DFT results

Formula	Symmetry	Case	Method	Remark	Result
ZnLaPO	P4/nmm	(101)-oriented surface, film thickness 7.3 Å	HSE	-	E$_{vac}$ − E$_{CBM}$ 1.29 eV
AlWO$_{4}$	C2/m	Rh$_{\mathrm{Al}}$ center, 1/6 substitution	MS1	doubtful: it includes the strain energy of another functional's geometry	substitution energy 5.68 eV
Cu$_{2}$Co	P2/m	(001)-oriented surface, film thickness 6.2 Å	MEAM (force field)	-	surface formation energy 1.41 J m⁻²
ScCsS$_{2}$	R$\bar{3}$m	Va$_{\mathrm{S}}^{0}$ center, 28 atoms/cell	r²SCAN	-	average outward displacement of the defect's nearest neighbors 0.202 Å; maximum displacement of a host atom from its unrelaxed position 0.203 Å
Hf2MoPtSi2	Pmc21	(110) surface, 10.1 Å film	HSE	-	electron work function 4.67 eV
LaGa4Al	Cmcm	(110) surface, 4.3 Å film	LDA	-	density of electronic states g(E) within roughly 0.2 eV on either side of the Fermi level 0.500 states/eV per atom
PdZrAs	P6$_{3}$/mmc	Ag$_{\mathrm{Pd}}$ center, 1/12 substitution	HSE	doubtful: it includes the strain energy of another functional's geometry	substitution energy 2.04 eV
WYO$_{4}$	C2/c	(010)-oriented surface, film thickness 5.5 Å	SG4	doubtful: it includes the strain energy of another functional's geometry	surface formation energy 0.74 J m⁻²
AlGaBaTe$_{4}$	P4/nbm	(100)-oriented surface, film thickness 16.8 Å	BEEF-vdW	-	surface formation energy 0.24 J m⁻²
NbCl$_{3}$Br	C2/m	Va$_{\mathrm{Cl}}^{0}$ center (2-fold site), 30 atoms/cell	HSE06+D3(BJ)	-	computed max. energy gap near E$_{F}$ 1.503 eV; computed gap between the highest occupied and lowest unoccupied levels 0.000 eV; total spin moment m$_{s}$ of the cell 1 Bohr magnetons; largest local spin magnetic moment μ$_{spin}$ 0.186 Bohr magnetons
ordered MoS$_{1.5}$Te$_{0.5}$	Pmm2	H$_{\mathrm{i}}^{0}$ center, 24 atoms/cell	r²SCAN	-	computed gap between the highest occupied and lowest unoccupied levels 0.000 eV
Sc6Sn2N	Fm-3m	(111) surface, 20.5 Å film	vdW-DF3-opt2	-	electron work function 3.98 eV
In$_{6}$Ir$_{4}$Ba	-	slab model of the (001) surface, approximately 10 Å thick, indexed in the ordered unit cell, with Al on the outermost In sites	GGA-PBEsol	-	density of electronic states g(E) within roughly 0.2 eV on either side of the Fermi level 0.672 states/eV per atom
NiGdO$_{3}$	Pnma	S$_{\mathrm{O}}$ center (4-fold site), 1/24 substitution	GGA-PBEsol	-	lattice parameter a 5.465 Å; b lattice parameter 7.517 Å; lattice constant c 5.250 Å; doped-site bond distance d$_{avg}$, averaged over the 2 nearest neighbours 2.100 Å; relative change in volume per atom 2.591 %
Zr2Ti2Cr3N7	R3m	-	LDA	-	density of electronic states g(E) within roughly 0.4 eV on either side of the Fermi level 0.537 states/eV per atom; electron spin polarization in an energy window around E$_{F}$ 21.14 %; largest local spin magnetic moment μ$_{spin}$ 1.898 Bohr magnetons
VTe4	-	sheet	r²SCAN	doubtful	electron work function 5.06 eV